* Bi(OH)2F [Pmmn]: r2SCAN+D4 formation energy -1.48 eV/atom
* LiTlO2 [P-3m1]: r2SCAN+rVV10 density 8.30 g/cm³, cohesive energy 3.59 eV/atom
* Zr5CN4 [P63/mmc], isolated Cu solute atom: r²SCAN heat of solution of Cu 1.85 eV, heat of solution of Cu at saturation 1.85 eV, change of volume by one atom of Cu -0.9 Å³, excess of the heat at saturation over that from the element 0.00 eV
* Ac2PoO2 [I4/mmm]: r²SCAN calculated least direct gap 2.39 eV
* (110) Zr16Au17In15 surface [I-43m]: RPBE adsorption energy of O by RPBE -2.06 eV
* Sc2SeS [R-3m]: r²SCAN shear modulus 51 GPa, Young's modulus 130 GPa
* Rb3Ba10Cu2Nb15O50 [Pm]: r²SCAN net magnetic moment 0.00 μB/atom
* ordered Ga0.25Al0.75N [Cm]: r2SCAN+rVV10 bulk modulus 210 GPa
* Ta2TcB2 [Pnnm]: r²SCAN net magnetic moment 0.00 μB/atom
* Cu2O [C2/m]: r2SCAN+U+rVV10 energy above competing phases 17 meV/atom
* Ca2OS [R-3m]: HSEsol volume 17.6 Å³/atom
* Mo6CuZn3N2 [R32]: r²SCAN volume 12.8 Å³/atom
* Sc4BiAs3 [Pm-3m]: r2SCAN+rVV10 volume 22.0 Å³/atom
* calcio-olivine (Ca2SiO4), (011) facet: r²SCAN surface energy 1.22 J/m2
* Hf5Si3 [P63/mcm], (10-12) surface: r²SCAN surface energy 2.03 J/m2
* Al2S3 [P31c]: vdW-DF3-opt2 density 2.49 g/cm³, energy above competing phases 36 meV/atom; vs lab value: Al2S3 (wurtzite, P63mc): density = 2.55 g/cm³